{"formula": "BaScGeF", "sg": "P4/nmm", "case": "on the lattice of BaScSiF", "xc": "DFT (r2SCAN)", "⟨dNN⟩ [Å]": 2.700, "Ge-site bond length averaged over the 4 nearest neighbours [Å]": 2.719}
{"formula": "ScKC₂O₆", "sg": "R3̄", "case": "on the lattice of KTlC2O6", "xc": "DFT (r2SCAN)", "⟨dNN⟩ [Å]": 1.533, "Sc-site bond length averaged over the 6 nearest neighbours [Å]": 2.115}
{"formula": "manganese ditelluride", "sg": "P6₃mc", "case": "on the lattice of TiTe2", "xc": "r2SCAN+rVV10", "⟨dNN⟩ [Å]": 2.709, "Mn-site bond length averaged over the 6 nearest neighbours [Å]": 2.710}
{"formula": "Ba4PtSI2", "sg": "P2/m", "xc": "DFT (r2SCAN)", "remark": "doubtful", "⟨dNN⟩ [Å]": 3.216}
{"formula": "Ni₂Te", "sg": "Cmcm", "case": "on the lattice of Ni2Se", "xc": "r2SCAN+rVV10", "⟨dNN⟩ [Å]": 2.422, "Te-site bond length averaged over the 4 nearest neighbours [Å]": 2.439}
{"formula": "HfTaS2Se2", "sg": "C2/m", "case": "-2.25% biaxial strain in the (100) plane, other dimensions held", "xc": "r2SCAN+D3(BJ)", "⟨dNN⟩ [Å]": 2.513, "minimum first-shell distance around S [Å]": 2.469, "first-shell S bond distance (max.) [Å]": 2.508}
{"formula": "PdPt₅Ta₄", "sg": "P4/mmm", "case": "+4.5% uniaxial strain along [100], other dimensions held", "xc": "DFT (r2SCAN)", "⟨dNN⟩ [Å]": 2.800, "minimum first-shell distance around Pd [Å]": 2.809, "first-shell Pd bond distance (max.) [Å]": 2.936}
{"formula": "Pd₂BaO₃", "sg": "Cmmm", "case": "on the lattice of BaCu2O3", "xc": "DFT-PBEsol", "⟨dNN⟩ [Å]": 2.065, "Pd-site bond length averaged over the 4 nearest neighbours [Å]": 1.964}
{"formula": "InSbSnTe₄", "case": "atomically thin sheet", "xc": "DFT-PBEsol", "⟨dNN⟩ [Å]": 3.003, "thickness between the outermost atoms [Å]": 10.75, "lattice parameter a [Å]": 4.293, "Sn-site bond length averaged over the 6 nearest neighbours [Å]": 3.104}
{"formula": "Ir₁₀VNb", "sg": "C2/m", "case": "on the lattice of ZrNbIr10", "xc": "DFT (r2SCAN)", "⟨dNN⟩ [Å]": 2.708, "V-site bond length averaged over the 12 nearest neighbours [Å]": 2.734}
{"formula": "VSrF₆", "sg": "R3̄m", "case": "on the lattice of BaVF6", "xc": "hybrid DFT (HSE06)", "⟨dNN⟩ [Å]": 1.970, "Sr-site bond length averaged over the 12 nearest neighbours [Å]": 2.854}
{"formula": "CaLiSeF", "sg": "P4/nmm", "case": "on the lattice of SrLiSeF", "xc": "DFT-PBEsol", "⟨dNN⟩ [Å]": 2.501, "Ca-site bond length averaged over the 4 nearest neighbours [Å]": 2.392}